First-principles data

When a surface W atom (bonded to H and 10 W, and to 2 C of the adsorbate; 0.1 Å above the adsorbate-free surface's top heavy atom) beside intact adsorbed acetylacetone (enol) on bare W(110) (coverage 0.88 per nm²) is calculated with r2SCAN ΔSCF on r2SCAN+rVV10 geometries (remark: its lab check passed, but had no case like this), the core-level W 4f7/2 binding energy (from the Fermi level, calibrated to one measured line) is 31.29 eV, the core-level W 4f7/2 binding-energy shift (relative to the substrate's own line) is -0.10 eV, the initial-state part of the W 4f7/2 shift (relative to the substrate's own line) is 0.00 eV and the final-state (screening) part of the W 4f7/2 shift (relative to the substrate's own line) is -0.10 eV.